{"formula": "RuF5 adsorbed on Al-terminated RuAl(100) precovered with 22.3 Ru per nm²", "case": "1.07 nm² cell", "xc": "rev-vdW-DF2", "remark": "the layer rearranges into a lower form than its reference; an adsorbed state may be short-lived; it may split as it lands; the layer has a lower arrangement that the search missed; the layer is metastable", "minimum Ru(ads)-Ru(surf) bond distance [Å]": 2.79, "shortest F–Ru bond length between adsorbate and surface [Å]": 2.01, "maximum Ru-F bond length within the adsorbate [Å]": 2.05}